Computed values

Al6Sb5As (space group Pm); RPBE; hole effective mass mh* harmonically averaged over directions: 0.192 m₀
Zn6Te5S (space group P31m); r²SCAN; hole effective mass mh* harmonically averaged over directions: 0.293 m₀
K2TaNbO6 (space group P4/mmm), P = 8 GPa; PBEsol (remark: doubtful); hole effective mass mh* harmonically averaged over directions: 1.405 m₀
AlB2N2P (space group Amm2); mBJ (remark: doubtful); hole effective mass mh* harmonically averaged over directions: 0.728 m₀